unsupported c-ZrO2(111) film (P-43m, 5 cation layers), in-plane lattice relaxed, with areas as cut, bare, held to its symmetry | r²SCAN+rVV10 (remark: not checked against measurements; keeps its phase only while its symmetry is held) | average metal–oxygen bond distance for O bonded to 3 cations on the side with the higher vacuum level 2.19 Å | avg. O Bader charge (bound to 3 cations, higher-E_vac face) -1.34 e | average metal–oxygen bond distance for O bonded to 4 cations on the side with the higher vacuum level 2.19 Å | avg. O Bader charge (bound to 4 cations, higher-E_vac face) -1.35 e